Simulation summary

Ge2SiN4 [I-42d] (+2% uniaxial strain along [001], other dimensions held) was studied in PBEsol, where its strong-absorption onset (α = 10 μm⁻¹) equals 4.131 eV, its reflectivity R(λ = 589 nm) equals 17.91 %, its n(589 nm) equals 2.467, its extinction coefficient k at 589 nm equals 0.000, its n(193 nm) equals 2.783 and its extinction coefficient k at 193 nm equals 1.117. Within r2SCAN, LaScAl2O6 [P-3m1] (uniaxially strained by +1.5% along [11-20]) is found to have a strong-absorption onset (α = 10 μm⁻¹) of 5.058 eV, a reflectivity R(λ = 589 nm) of 11.26 %, a n(589 nm) of 2.010, an extinction coefficient k at 589 nm of 0.000, a n(193 nm) of 2.247 and an extinction coefficient k at 193 nm of 0.551. Within HSE06, FrK2AgAu2As2 [C2/m] is found to have a strong-absorption onset (α = 10 μm⁻¹) of 2.320 eV, a reflectivity R(λ = 589 nm) of 28.59 %, a n(589 nm) of 3.288, an extinction coefficient k at 589 nm of 0.175, a n(193 nm) of 1.242 and an extinction coefficient k at 193 nm of 1.217. Y2ScInN4 [I-4m2] was studied in PBEsol, where its strong-absorption onset (α = 10 μm⁻¹) equals 1.746 eV, its reflectivity R(λ = 589 nm) equals 33.13 %, its n(589 nm) equals 3.587, its extinction coefficient k at 589 nm equals 0.645, its n(193 nm) equals 2.347 and its extinction coefficient k at 193 nm equals 1.710. ZnCu2SiTe3S [Pc] was studied in M06-SX, where its strong-absorption onset (α = 10 μm⁻¹) equals 2.813 eV, its reflectivity R(λ = 589 nm) equals 28.34 %, its n(589 nm) equals 3.264, its extinction coefficient k at 589 nm equals 0.195, its n(193 nm) equals 2.231 and its extinction coefficient k at 193 nm equals 2.228. InGa6P4Sb3 [Cm] (+1.5% uniaxial strain along [010]) was studied in HSE06, where its strong-absorption onset (α = 10 μm⁻¹) equals 2.253 eV, its reflectivity R(λ = 589 nm) equals 35.45 %, its n(589 nm) equals 3.907, its extinction coefficient k at 589 nm equals 0.364, its n(193 nm) equals 1.343 and its extinction coefficient k at 193 nm equals 2.805. Experiment gives Kr (solid, Fm-3m) at ambient pressure a refractive index of 1.367 (at 589 nm, 67 K). Kr [Fm-3m] (P = 8 GPa) was studied in BEEF-vdW, where its strong-absorption onset (α = 10 μm⁻¹) equals 8.989 eV, its reflectivity R(λ = 589 nm) equals 5.979 %, its n(589 nm) equals 1.647, its extinction coefficient k at 589 nm equals 0.000, its n(193 nm) equals 1.809 and its extinction coefficient k at 193 nm equals 0.000. AuAl3In2Se8 [P-4] was studied in GW (G₀W₀@HSE06), where its strong-absorption onset (α = 10 μm⁻¹) equals 3.350 eV, its reflectivity R(λ = 589 nm) equals 22.32 %, its n(589 nm) equals 2.790, its extinction coefficient k at 589 nm equals 0.066, its n(193 nm) equals 2.636 and its extinction coefficient k at 193 nm equals 1.515. Ta2O5 [Pnma] was studied in PBEsol, where its strong-absorption onset (α = 10 μm⁻¹) equals 3.746 eV, its reflectivity R(λ = 589 nm) equals 14.98 % and its extinction coefficient k at 589 nm equals 0.000. Within mBJ, Tl3TeO3F3 [R3] is found to have a strong-absorption onset (α = 10 μm⁻¹) of 3.817 eV, a reflectivity R(λ = 589 nm) of 9.942 %, a n(589 nm) of 1.921, an extinction coefficient k at 589 nm of 0.000, a n(193 nm) of 2.061 and an extinction coefficient k at 193 nm of 0.749. Pb2SnHf3O9 [Cmmm] was studied in r2SCAN, where its strong-absorption onset (α = 10 μm⁻¹) equals 3.515 eV, its reflectivity R(λ = 589 nm) equals 20.36 %, its n(589 nm) equals 2.644, its extinction coefficient k at 589 nm equals 0.000 and its extinction coefficient k at 193 nm equals 1.732. Within LAK, MgHgGe2P4 [I-4] (+2.4% uniaxial strain along [001]) is found to have a strong-absorption onset (α = 10 μm⁻¹) of 2.397 eV, a reflectivity R(λ = 589 nm) of 34.00 %, a n(589 nm) of 3.790, an extinction coefficient k at 589 nm of 0.162, a n(193 nm) of 1.737 and an extinction coefficient k at 193 nm of 2.337. Within AM05, SiGe [P-4m2] ((100) in-plane biaxial strain of +1.5%) is found to have a strong-absorption onset (α = 10 μm⁻¹) of 1.744 eV, a reflectivity R(λ = 589 nm) of 47.68 %, a n(589 nm) of 5.075, an extinction coefficient k at 589 nm of 1.377, a n(193 nm) of 0.700 and an extinction coefficient k at 193 nm of 2.545. Within mBJ, MgZnC [P42/mmc] is found to have a strong-absorption onset (α = 10 μm⁻¹) of 2.306 eV, a reflectivity R(λ = 589 nm) of 29.24 %, a n(589 nm) of 3.312, an extinction coefficient k at 589 nm of 0.360, a n(193 nm) of 2.012 and an extinction coefficient k at 193 nm of 2.027. In the lab, unstrained Mg2SiO4 (olivine) shows a refractive index of 1.651 (at 589 nm, mean index). Mg2SiO4 [P-3m1] (uniaxial [1-100] strain of -2.25%, laterally clamped) was studied in HSE12s, where its strong-absorption onset (α = 10 μm⁻¹) equals 8.288 eV, its reflectivity R(λ = 589 nm) equals 5.210 %, its n(589 nm) equals 1.591, its extinction coefficient k at 589 nm equals 0.000, its n(193 nm) equals 1.718 and its extinction coefficient k at 193 nm equals 0.000. Experimentally, unstrained HgO (montroydite, orthorhombic, Pnma) has a refractive index of 2.5 (at 589 nm, single value). Within DD-r²SCANH, montroydite (HgO) [Pnma] (-2.4% uniaxial strain along [010], other dimensions held) is found to have a strong-absorption onset (α = 10 μm⁻¹) of 3.527 eV, a reflectivity R(λ = 589 nm) of 17.98 %, a n(589 nm) of 2.472, an extinction coefficient k at 589 nm of 0.000, a n(193 nm) of 2.211 and an extinction coefficient k at 193 nm of 1.306. Within SCAN, CaTi2O5 [P-1] (in the CaGe2O5 lattice) is found to have a strong-absorption onset (α = 10 μm⁻¹) of 3.852 eV, a reflectivity R(λ = 589 nm) of 16.28 %, a n(589 nm) of 2.353, an extinction coefficient k at 589 nm of 0.000, a n(193 nm) of 2.333 and an extinction coefficient k at 193 nm of 1.216. Within DD-RSH-CAM, VAsO5 [P4/nmm] is found to have a strong-absorption onset (α = 10 μm⁻¹) of 5.627 eV, a reflectivity R(λ = 589 nm) of 10.21 %, a n(589 nm) of 1.939, an extinction coefficient k at 589 nm of 0.000, a n(193 nm) of 2.678 and an extinction coefficient k at 193 nm of 0.986. Li2HgSnS2Te2 [Fmm2] was studied in r2SCAN, where its strong-absorption onset (α = 10 μm⁻¹) equals 2.211 eV, its reflectivity R(λ = 589 nm) equals 27.43 %, its n(589 nm) equals 3.156, its extinction coefficient k at 589 nm equals 0.348, its n(193 nm) equals 2.024 and its extinction coefficient k at 193 nm equals 1.879. Al3GaP4S12Se4 [P1] was studied in PBEsol, where its strong-absorption onset (α = 10 μm⁻¹) equals 3.072 eV, its reflectivity R(λ = 589 nm) equals 23.85 %, its n(589 nm) equals 2.909, its extinction coefficient k at 589 nm equals 0.003, its n(193 nm) equals 1.975 and its extinction coefficient k at 193 nm equals 1.876. Within SCAN, ScBiO4 [Cmmm] is found to have a strong-absorption onset (α = 10 μm⁻¹) of 2.503 eV, a reflectivity R(λ = 589 nm) of 19.21 %, a n(589 nm) of 2.513, an extinction coefficient k at 589 nm of 0.320, a n(193 nm) of 2.663 and an extinction coefficient k at 193 nm of 1.442. BaAg2SnSe3Te [P1] was studied in ωB97X, where its strong-absorption onset (α = 10 μm⁻¹) equals 6.439 eV, its reflectivity R(λ = 589 nm) equals 13.03 %, its n(589 nm) equals 2.130, its extinction coefficient k at 589 nm equals 0.000, its n(193 nm) equals 2.932 and its extinction coefficient k at 193 nm equals 0.141. MgPb3S2SeTe [I4mm] (uniaxial [110] strain of +1.6%, laterally clamped) was studied in PBEsol, where its strong-absorption onset (α = 10 μm⁻¹) equals 1.429 eV, its reflectivity R(λ = 589 nm) equals 49.51 %, its n(589 nm) equals 4.840, its extinction coefficient k at 589 nm equals 2.059, its n(193 nm) equals 1.219 and its extinction coefficient k at 193 nm equals 1.929. Within PBEsol, Hg2GeS4 [I-42m] is found to have a strong-absorption onset (α = 10 μm⁻¹) of 2.286 eV, a reflectivity R(λ = 589 nm) of 28.68 %, a n(589 nm) of 3.270, an extinction coefficient k at 589 nm of 0.329, a n(193 nm) of 2.208 and an extinction coefficient k at 193 nm of 1.666. Within PBEsol, Sc2In2P3F3 [C2] is found to have a strong-absorption onset (α = 10 μm⁻¹) of 1.471 eV, a reflectivity R(λ = 589 nm) of 36.36 %, a n(589 nm) of 3.509, an extinction coefficient k at 589 nm of 1.313, a n(193 nm) of 1.419 and an extinction coefficient k at 193 nm of 1.544. When Nb2O5 (B, C2/c) is measured, the refractive index is 2.64 (at 632.8 nm). Nb2O5 [Pnma] was studied in LC-ωPBE, where its strong-absorption onset (α = 10 μm⁻¹) equals 10.47 eV, its reflectivity R(λ = 589 nm) equals 7.802 %, its n(589 nm) equals 1.775, its extinction coefficient k at 589 nm equals 0.000, its n(193 nm) equals 1.906 and its extinction coefficient k at 193 nm equals 0.000. Within r2SCAN, CaZrNb2O8 [I-4m2] (shear strain of +4.5% between the [110] and [001] directions) is found to have a strong-absorption onset (α = 10 μm⁻¹) of 4.733 eV, a reflectivity R(λ = 589 nm) of 13.53 %, a n(589 nm) of 2.163, an extinction coefficient k at 589 nm of 0.000, a n(193 nm) of 2.486 and an extinction coefficient k at 193 nm of 1.099. In experiments on unstrained KAlSiO4 (kalsilite, P63), the refractive index is 1.54 (at 589 nm, single listed value). Within PBEsol, KAlSiO4 [I-4] ((001) in-plane biaxial strain of -1%) is found to have a strong-absorption onset (α = 10 μm⁻¹) of 6.663 eV, a reflectivity R(λ = 589 nm) of 5.179 %, a n(589 nm) of 1.589, an extinction coefficient k at 589 nm of 0.000, a n(193 nm) of 1.897 and an extinction coefficient k at 193 nm of 0.113. As measured, GaAs (F-43m) has a refractive index of 3.43 (single crystal, infrared). wurtzite GaAs was studied in LDA, where its strong-absorption onset (α = 10 μm⁻¹) equals 2.018 eV, its reflectivity R(λ = 589 nm) equals 40.40 %, its n(589 nm) equals 4.408, its extinction coefficient k at 589 nm equals 0.580, its n(193 nm) equals 1.034 and its extinction coefficient k at 193 nm equals 2.667. Within GW (G₀W₀@HSE06), CaAg2S2 [P-3m1] (P = 20 GPa) is found to have a strong-absorption onset (α = 10 μm⁻¹) of 4.097 eV, a reflectivity R(λ = 589 nm) of 21.18 %, a n(589 nm) of 2.705, an extinction coefficient k at 589 nm of 0.000, a n(193 nm) of 2.728 and an extinction coefficient k at 193 nm of 1.677. In the lab, unstrained MgSiO3 (enstatite) shows a refractive index of 1.65 (approximate average index). Within r2SCAN, akimotoite (MgSiO3) [R-3] (+1.5% biaxial strain in the (11-20) plane) is found to have a strong-absorption onset (α = 10 μm⁻¹) of 7.680 eV, a reflectivity R(λ = 589 nm) of 6.936 %, a n(589 nm) of 1.715, an extinction coefficient k at 589 nm of 0.000, a n(193 nm) of 1.904 and an extinction coefficient k at 193 nm of 0.000. Within HSE06, LiTcO4 [Cmcm] (in the LiMnO4 lattice) is found to have a strong-absorption onset (α = 10 μm⁻¹) of 4.895 eV, a reflectivity R(λ = 589 nm) of 11.90 %, a n(589 nm) of 2.054, an extinction coefficient k at 589 nm of 0.000, a n(193 nm) of 1.492 and an extinction coefficient k at 193 nm of 1.362.